EV93 gives Li substituting for Mg in rhombohedral VMgI4 in R-3m (1 in 4) a net spin moment of the cell of 11.06 μB and a largest spin moment on one atom of 2.569 μB.

DFT (r2SCAN) predicts that Ga substituting for Zn (site 3 of 3) in rhombohedral Zn5CdTe6 in R3 (1 in 20) (remark: doubtful: the moment doesn't fit the electron count, so bands are partly filled on this k-mesh) has a net spin moment of the cell of 0.750 μB and a largest spin moment on one atom of 0.186 μB.

RS-DDH gives Hg substituting for Tl in TlSnBr3 in R3c (1 in 6) (remark: doubtful) a net spin moment of the cell of 0.500 μB and a largest spin moment on one atom of 0.057 μB.

DFT-PBEsol gives F substituting for O (next to 5 Li and 1 Ru) in monoclinic RuLi3O4 in P2/c (1 in 16) a net spin moment of the cell of 1 μB and a largest spin moment on one atom of 1.456 μB.

r2SCAN+D3(BJ) gives Mg substituting for Si in zinc metasilicate ilmenite (1 in 14) a net spin moment of the cell of 2 μB and a largest spin moment on one atom of 0.139 μB.

DFT (LDA) predicts that a neutral At vacancy in Ca2SbAt in R-3m (28-atom cell) (remark: doubtful: the moment doesn't fit the electron count, so bands are partly filled on this k-mesh) has a net spin moment of the cell of 0.750 μB and a largest spin moment on one atom of 0.123 μB.

MS1 predicts that a neutral K-on-In antisite in monoclinic InNaK2As2 in C2/c (24-atom cell) (remark: doubtful: the moment doesn't fit the electron count, so bands are partly filled on this k-mesh) has a net spin moment of the cell of 1.702 μB and a largest spin moment on one atom of 0.184 μB.

DFT-PBEsol gives W substituting for In in tetragonal silver indium telluride in I-42d (1 in 8) a net spin moment of the cell of 1.074 μB and a largest spin moment on one atom of 0.634 μB.